Calculated properties

Calculations on MnCrLaC2 (I-4m2) with r2SCAN yield an imaginary part of the interband dielectric function at 3 eV of 10 and an imaginary part of the interband dielectric function at 5 eV of 9.9.
Calculations on BaAu2Al (Pnma) with r2SCAN yield a g(EF) of 0.44 per eV per atom.